DFT results

Crystal  Space group  Case  Method  Remark  Result
monoclinic HfO2  P2_1/c  substitutional sulfur impurity at the oxygen site, at the 4e position with 3 Hf and 1 O nearest neighbours, average bond length 2.19 Å, under the growth conditions giving the lowest formation energy, Δμ(S) = 0 eV, Δμ(O) = -2.99 eV vs. the elemental references  r2SCAN with HSE06 band edges  an unsure finite-size correction; not checked against measurements  formation energy with Fermi level at valence band top (charge +6) -6.08 eV; formation energy with Fermi level at valence band top (charge +5) -4.83 eV; formation energy with Fermi level at valence band top (charge +4) -4.42 eV
the reaction Ti(CH3CH(CH3)O)3N* → Ti(CH3CH(CH3)O)2N* + CH3CH(CH3)O* on N/Ti-terminated TiN(100)  -  -  RPBE//rev-vdW-DF2  this method puts whole depositions too far uphill  reaction energy (each species adsorbed separately) 0.11 eV
4H-SiC  -  substitutional indium impurity at the carbon site, 4H polytype, -1 charge state at the carbon h site  r2SCAN  -  on-site force constant of In (softest direction) 24.3 eV/Å²; on-site force constant of In (intermediate direction) 26.1 eV/Å²; on-site force constant of In (stiffest direction) 26.1 eV/Å²
Si(CH3)3(OSi(OH)3) + H2O → Si(OH)(CH3)3 + Si(OH)4 (in water)  -  1 M undissociated species in pure water, implicit solvent only  ωB97M-V/SMD//B3LYP-D4  checked against only a few measurements  Gibbs energy of reaction at 25 °C 5.7 kJ/mol; electronic energy of reaction 23.9 kJ/mol
InGaZnO4 in the amorphous state  -  In atom (neighbours O at 2.14, 2.17, 2.18, 2.18, 2.19 and 2.29 Å; nearest metal In at 3.22 Å; 3.72 Å from the defect) at interstitial H (charge 0; as H on metal; nearest metals Zn at 1.9 Å, In at 2.7 Å, Ga at 2.9 Å, Ga at 3.2 Å and In at 3.2 Å)  HSE06 on r2SCAN geometries  a learned potential made the glass; the structure isn't a minimum in HSE06; this method's Ga and In couplings were 30 to 70% too small in two measured radicals; the isotropic part lacks core polarization; this form is never the stable one in HSE06  isotropic ¹¹⁵In hyperfine coupling -18.1 MHz; principal ¹¹⁵In hyperfine value (smallest in size) -17.5 MHz; principal ¹¹⁵In hyperfine value (middle in size) -18.2 MHz; principal ¹¹⁵In hyperfine value (largest in size) -18.5 MHz
clean Pt(111) surface  -  dicarbonyl(cyclopentadienyl)(ethyl)ruthenium adsorbed, 1.07 nm² slab cell, gas phase at 10 Pa  transition-state theory on rev-vdW-DF2//r2SCAN+rVV10  this method missed its lab check on desorption; its electronic state is in doubt  log10 of the equilibrium fractional coverage by the intact molecule, ignoring reactions (250 °C) 0.0
the gas-phase reaction HfCl(NMe2)3 → HfCl(NMe2)2 + NMe2  -  -  a collision-limit estimate on ωB97M-V//PBE0-D3(BJ)  not checked against measurements  log10 of an upper bound on the high-pressure rate constant in s⁻¹ (200 °C) -24.2; log10 of an upper bound on the high-pressure rate constant in s⁻¹ (300 °C) -16.4; log10 of an upper bound on the high-pressure rate constant in s⁻¹ (400 °C) -11.0
a-InGaZnO (In:Ga:Zn = 1:4:1)  -  O atom (neighbours Zn at 1.98 Å (which has 4 O), In at 2.08 Å (5 O), In at 2.14 Å (6 O); 3.71 Å from the defect) at an O vacancy holding one H (charge 0; as H on metal; the missing O was bonded to 3 Ga; nearest metals Ga at 1.8 Å, Ga at 2.0 Å, Ga at 2.3 Å, In at 2.9 Å and Zn at 3.1 Å)  LAK on r2SCAN geometries  a learned potential made the glass; the structure isn't a minimum in HSE06; this form is never the stable one in HSE06  net s spin on the atom (in its PAW sphere) 0.007 electrons; net p spin on the atom (in its PAW sphere) 0.078 electrons
aqueous cleavage of the Si-O bond of SiF3-OSO2OH (a cluster model of SiO2 in sulfuric acid) by acid hydrolysis with H3O⁺  -  3 additional explicit H₂O, etchant at 1 mol L⁻¹, associative reaction path  LC-ωPBE-D3(BJ)/SMD//B3LYP-D4  this method missed its lab check; the change with temperature is unreliable; a lower path may exist; probably too high, as the hydronium must stay beside the bond  log10 of the Eyring rate per bond in s⁻¹ (80 °C, 1 mol/L of etchant) 8.5; log10 of the Eyring rate per bond in s⁻¹ (160 °C, 1 mol/L of etchant) 7.2
aqueous oxidation of the Si-H bond of Si(OSiH3)3-H (a cluster model of silicon's native oxide) by H2O2 with HF  -  3 extra explicit H2O, preassociated etchant at 1 mol/L, multistep oxidation  LC-ωPBE-D3(BJ)/SMD//B3LYP-D4  this method missed its lab check; the change with temperature is unreliable  log10 of the Eyring rate per bond in s⁻¹ (80 °C, 1 mol/L of preassociated etchant) -10.0
ZrB2  P6/mmm  Cu on B's site, rich limits set by the pure elements or spontaneous vacancies, ignoring other compounds  RPBE on r2SCAN geometries  not checked against measurements; may not be converged with the cell's size  solution energy (Zr-rich, Cu from bulk Cu) 1.01 eV; solution energy (B-rich, Cu from bulk Cu) 2.51 eV
aqueous conversion of [As(C2O4)(OH)] (trigonal pyramidal, singlet, ligand bound by 2 carboxyl O) to [As(C2HO4)(OH)2] (trigonal pyramidal, singlet, ligand bound by 1 carboxyl O, protonated at carboxyl O)  -  balanced by liquid water; ligand, in any protonation state: oxalate  r2SCAN-D4/SMD//B3LYP-D4 with no outer waters  not checked against measurements  standard Gibbs energy change at 25 °C 7.3 kJ/mol